Formula, Space group, Case, Functional, Remark, Result
C6H16N2O10Te2V2, P-1, holes, r2SCAN+SOC, -, maximum power factor per unit relaxation time (PF/τ) at 300 K 7.0 ×10¹⁰ W/(m K² s); maximum power factor per unit relaxation time (PF/τ) at 600 K 11 ×10¹⁰ W/(m K² s); maximum power factor per unit relaxation time (PF/τ) at 900 K 12 ×10¹⁰ W/(m K² s)
trigonal GaBiTeO6, #149, electrons as charge carriers, HSE06+SOC, -, maximum power factor per unit relaxation time (PF/τ) at 300 K 4.8 ×10¹⁰ W/(m K² s); maximum power factor per unit relaxation time (PF/τ) at 600 K 15 ×10¹⁰ W/(m K² s); maximum power factor per unit relaxation time (PF/τ) at 900 K 28 ×10¹⁰ W/(m K² s)
ZrGeTe4, Cmc21, holes, r2SCAN+SOC, "The undoped crystal's own electrons and holes change the coefficient by 10 μV/K or more up to 10¹⁹ per cm³ at 600 K and up to 10¹⁹ at 900 K, and the second set's often at heavier doping and lower temperature too. Those values, of which some even have their sign reversed, hang on the gap, and on giving electrons and holes the same relaxation time. r2SCAN usually makes a gap too narrow. HSE06 gives these bands a gap of 0.62 eV", maximum power factor per unit relaxation time (PF/τ) at 300 K 5.7 ×10¹⁰ W/(m K² s); maximum power factor per unit relaxation time (PF/τ) at 600 K 14 ×10¹⁰ W/(m K² s); maximum power factor per unit relaxation time (PF/τ) at 900 K 22 ×10¹⁰ W/(m K² s)
rhombohedral BiLa3O6, #148, electrons as charge carriers, HSE06+SOC, "The electrons are so heavy that they may hop rather than move in bands, which the calculation assumes", maximum power factor per unit relaxation time (PF/τ) at 300 K 2.7 ×10¹⁰ W/(m K² s); maximum power factor per unit relaxation time (PF/τ) at 600 K 1.6 ×10¹⁰ W/(m K² s); maximum power factor per unit relaxation time (PF/τ) at 900 K 1.2 ×10¹⁰ W/(m K² s)
tetragonal indium monofluoride (InF), #129, hole carriers, HSE06+SOC, -, maximum power factor per unit relaxation time (PF/τ) at 900 K 0.00077 ×10¹⁰ W/(m K² s)
monoclinic SnZnAsP, #9, hole carriers, HSE06+SOC, -, peak thermoelectric power factor per relaxation time at 300 K for a thermopower magnitude of 100 μV/K or more 7.5 ×10¹⁰ W/(m K² s); peak thermoelectric power factor per relaxation time at 600 K for a thermopower magnitude of 100 μV/K or more 32 ×10¹⁰ W/(m K² s)
orthorhombic CdMgTe2, #26, electrons as charge carriers, r2SCAN+SOC, -, maximum power factor per unit relaxation time (PF/τ) at 300 K 1.6 ×10¹⁰ W/(m K² s); maximum power factor per unit relaxation time (PF/τ) at 600 K 9.5 ×10¹⁰ W/(m K² s); maximum power factor per unit relaxation time (PF/τ) at 900 K 24 ×10¹⁰ W/(m K² s)
Sr2CdUO6, P21/c, electrons, HSE06+SOC, "The electrons are so heavy that they may hop rather than move in bands, which the calculation assumes", maximum power factor per unit relaxation time (PF/τ) at 300 K 0.55 ×10¹⁰ W/(m K² s); maximum power factor per unit relaxation time (PF/τ) at 600 K 0.30 ×10¹⁰ W/(m K² s); maximum power factor per unit relaxation time (PF/τ) at 900 K 0.22 ×10¹⁰ W/(m K² s)